Calculated properties

Compound  Symmetry  System  Method  Remark  Result
MgSc5Ni4  P4/mmm  -  r²SCAN  -  volume 17.2 Å³/atom
Pt8AgAu  P2/m  -  TM  -  volume 15.4 Å³/atom
AlB2N3  -  2D sheet  HSE  -  VBM depth below vacuum 6.17 eV
red lead (Pb3O4)  -  As-for-O substitution (site 2 of 2), 1 out of 16  LDA  -  total magnetic moment per cell 0.995 μB; largest atomic spin magnetic moment 0.263 μB
MoCuAl2  Cmmm  neutral Mo on the Cu site, cell size N_atoms = 32  HSE  -  DOS near E_F (about ±0.4 eV) 0.312 states/eV per atom
Fe2PtPdNi2  P4/mmm  (110) surface, 7.4 Å film  HSE  -  magnetic moment 1.51 μB per atom
CsCl-type TiRu  -  Sn-for-Ti substitution, 1 out of 16  GAM  -  DOS near E_F (about ±0.4 eV) 0.261 states/eV per atom
La2Zr2O5Te2  I4/mmm  (101) slab, 4.1-Å-thick slab  N12  doubtful: it includes the strain energy of another functional's geometry  surface energy per unit area 0.70 J/m^2
MgBeC  F-43m  -  HSE  -  electron effective mass m* 0.28 m_0
Ag9Zn2Al  P4/mmm  neutral Ag on the Zn site, cell size N_atoms = 24  LDA  -  DOS near E_F (about ±0.4 eV) 0.280 states/eV per atom
Hf2TiGa2  P4/mbm  (100) slab, 3.5-Å-thick slab  GGA-PBEsol  -  magnetic moment 0.16 μB per atom
Al3B2As5  Imm2  -  r²SCAN  -  ΔH_f -0.26 eV per atom